{"formula": "CeNF", "sg": "R-3m", "xc": "the Bethe-Salpeter equation (on r2SCAN's bands)", "BSE-calculated electron–hole binding energy of the lowest-lying spin-singlet exciton [eV]": 0.432, "energy separation from S1 to the first bright excitonic state [meV]": 150, "singlet–triplet energy gap ΔEST [meV]": 42.9}